compound & case & theory & remark & vertical ionization energy [eV] & adiabatic IE [eV] & vertical electron affinity (VEA) [eV] & adiabatic electron affinity Eea [eV] & vertical detachment energy of the anion [eV] \\
\hline
gaseous Bi(SH)3 & name: tris(sulfanyl)bismuth & B2GP-PLYP-D3(BJ)//ωB97X-D3(BJ) & not checked against measurements & 8.99 & 8.46 & 0.69 & 1.47 & 2.79 \\